According to HSE06 hybrid DFT, V_{Mo}[0] in orthorhombic Ti3WMo2B4 [Amm2] (cell size N_atoms = 30) has a density of states within about 0.4 eV of the Fermi level of 0.316 states/eV per atom.
According to GGA-PBEsol, trigonal Sc3Pt2Ag3 [P31m] has a density of states within about 0.4 eV of the Fermi level of 0.587 states/eV per atom.